Calculated properties

Nb3Mo2Ru (P4/mmm) was studied in r²SCAN, where its nearest neighbours (Nb–Mo) equals 2.75 Å and its nearest neighbours (Nb–Ru) equals 2.78 Å.

Within r2SCAN+U, Ba2LaFeO5 (P21/c) is found to have an energy above hull of 4 meV/atom and a density of 5.77 g/cm³.

Na4LiNp3N8 (R-3m) was studied in r²SCAN, where its mean Bader basin volume (Na) equals 8.9 Å³, its mean Bader basin volume (Li) equals 3.7 Å³, its mean Bader basin volume (Np) equals 15.3 Å³ and its mean Bader basin volume (N) equals 17.0 Å³.

Within r2SCAN+rVV10, C2H3K2O5P (P2_1/c) is found to have an electron mass (along b) of 12 m_e, an electron mass (at 11° from the normal to the ab plane) of 12 m_e and an electron mass (at 11° from a) of 29 m_e.

Within r²SCAN, Zr6SiAs2 (P-62m) is found to have an interband ε2 (0.5 eV) of 32, an interband ε2 (0.75 eV) of 33, an interband ε2 (1 eV) of 35, an interband ε2 (1.25 eV) of 35, an interband ε2 (1.5 eV) of 38 and an interband ε2 (2 eV) of 29.

LaCo2Zn (Pmma) was studied in r²SCAN, where its mean Bader charge (La) equals 1.29 e, its mean Bader charge (Co) equals -0.33 e and its mean Bader charge (Zn) equals -0.63 e.

TlCu2Se2 (I4/mmm) was studied in r²SCAN, where its field gradient Vzz (Cu) equals 1.85 ×10²¹ V/m², its field gradient's asymmetry (Cu) equals 0.00, its quadrupole coupling size (Cu) equals 9.82 MHz, its highest NQR line (Cu) equals 4.91 MHz, its field gradient Vzz (Se) equals -5.16 ×10²¹ V/m² and its field gradient's asymmetry (Se) equals 0.00.

C16H15N5O (P-1) was studied in r2SCAN+rVV10, where its mean Bader charge (C) equals 0.21 e, its mean Bader charge (H) equals 0.07 e, its mean Bader charge (O) equals -1.25 e and its mean Bader charge (N) equals -0.65 e.

Within r²SCAN, Ca2Mg3Zn3Ge3 (P-62m) is found to have a resistivity times mean free path along worst axis of 53.6 ×10⁻¹⁶ Ω m².

Within r²SCAN, Hf2OsH2 (I4/mmm) is found to have an electrons per atom (filled shells, Hf 5d) of 3.0, a band centre from the Fermi level (filled shells, Hf 5d) of -3.40 eV, an electrons per atom (filled shells, Os 5d) of 6.9, a band centre from the Fermi level (filled shells, Os 5d) of -3.00 eV, an electrons per atom (filled shells, H 1s) of 1.2 and a band centre from the Fermi level (filled shells, H 1s) of -6.53 eV.

ScPt2ZnGa2 (P-3m1) was studied in r²SCAN, where its mean Bader basin volume (Sc) equals 10.6 Å³, its mean Bader basin volume (Pt) equals 23.4 Å³, its mean Bader basin volume (Zn) equals 12.3 Å³ and its mean Bader basin volume (Ga) equals 13.4 Å³.

SrMgCuSn2 (I-4m2) was studied in r²SCAN, where its bulk modulus equals 51 GPa.